Calculated properties

Q: What does HSE06 give for Ba3Sr2Ca4Mg3Si6O24 (P3)?
A: The computed band gap is 6.80 eV.

Task: estimate the r²SCAN result for Ti3Pd2In3 (P-62m).
Answer: states at the Fermi level 0.44 per eV per atom

Q: What does HSE06 give for tetragonal Al2Se3 (dialuminum triselenide) (I4_1md, no. 109)?
A: The computed least direct gap is 3.44 eV and the computed band gap with spin-orbit coupling is 3.36 eV.
In experiments on Al2Se3 (wurtzite, P63mc), the band gap is 3.1 eV (298 K).

Q: What does r2SCAN+rVV10 shifted to the HSE06 gap give for orthorhombic Ba2GaScTe5 (Cmc2_1, no. 36)?
A: The refractive index at 589 nm (along a) is 3.37, the refractive index at 589 nm (along b) is 3.10 and the refractive index at 589 nm (along c) is 3.08.

Q: What does r2SCAN+rVV10 give for monoclinic RhF4 (rhodium(IV) fluoride) (P2_1/c, no. 14)?
A: The elastic constant (C44) is 56.3 GPa, the elastic constant (C55) is 29.3 GPa, the elastic constant (C66) is 18.2 GPa, the elastic constant (C15) is -7.3 GPa, the elastic constant (C25) is -21.8 GPa and the elastic constant (C35) is -29.0 GPa.

Q: What does r²SCAN give for tetragonal Au3Ca2Ga4Pd (P-4m2, no. 115)?
A: The quadrupole coupling size (Pd) is 59.2 MHz and the highest NQR line (Pd) is 17.8 MHz.

Task: estimate the r²SCAN result for monoclinic CaCuSr3 (P2_1/m, no. 11).
Answer: volume 43.5 Å³/atom

Task: estimate the r²SCAN result for Sc4PdGaAl2 (R-3m).
Answer: field gradient Vzz (Pd) 1.54 ×10²¹ V/m², field gradient's asymmetry (Pd) 0.00, quadrupole coupling size (Pd) 24.6 MHz, highest NQR line (Pd) 7.39 MHz, field gradient Vzz (Ga) -0.69 ×10²¹ V/m² and field gradient's asymmetry (Ga) 0.00